Pb3Si (P3m1) by r2SCAN meta-GGA → theoretical band-gap energy 0.0 eV
Mg₂ZnO₃ (P3̄m1), uniaxial [0001] strain of +1.6% by AM05+U → hole effective mass m_h* harmonically averaged over directions 1.117 m₀, elastic strain energy 2.203 meV/atom, uniaxial stress (tension positive) 4.976 GPa
W₂MoVS₈ (Pmm2), ε_biax = -3% in the (010) plane by PBE+rVV10L → electronic density of states near the Fermi level (within about 0.4 eV) 0.251 states/eV per atom
Ni₄GeSi₃ (R3) by DFT (PBEsol) → ρ 7.045 g/cm³, mean nearest-neighbour distance 2.361 Å, cell length a 6.363 Å, lattice parameter c 7.899 Å, average of the 13 shortest interatomic distances from the Ni site 2.588 Å
Mg3FeSi2O8 (Pmc21) by RPBE → maximum atom-resolved spin moment 3.639 Bohr magnetons
hexagonal diamond elemental silicon, +1% strain along the [11̄00] axis, no transverse cell relaxation by SCC-DFTB (tight binding) → theoretical E_g (direct) 1.136 eV; vs measured: unstrained Si (phase not stated): smallest direct gap 3.4 eV (4.2 K, at Γ point)
Ti₂SiC (P6̄m2) by DFT (PBEsol) → ΔE_f -0.6 eV per atom
In2GaAlAs3P (Cm), +2.4% biaxial strain in the (001) plane by DFT (PBEsol) (remark: doubtful: the gap is so narrow that the bands may be inverted) → hole effective mass m_h* harmonically averaged over directions 0.071 m₀
vacancy-ordered double perovskite cesium hexachlorotellurate(IV) (Fm3̄m), ε_biax = -1% in the (001) plane by GLLB-SC → theoretical E_g (direct) 4.322 eV
VTaSe₄ (P6̄m2), +1.6% biaxial strain parallel to (0001), zero out-of-plane strain by PBE+D3(BJ) → mean nearest-neighbour distance 2.556 Å, shortest Se–neighbor distance in the first coordination shell 2.516 Å, d_max from Se to its first coordination shell 2.596 Å
Cs₂Pb₂Cl₃Br₃ (P4̄m2) by optB88-vdW (remark: doubtful: it includes the strain energy of another functional's geometry) → ΔE_f -1.7 eV per atom
WMoSe₃Te (P3m1), uniaxial [11̄00] strain of -3% by rev-vdW-DF2 → cell length a 3.290 Å, lattice parameter c 26.78 Å, ρ 8.371 g/cm³, mean nearest-neighbour distance 2.557 Å, shortest W–neighbor distance in the first coordination shell 2.529 Å, d_max from W to its first coordination shell 2.722 Å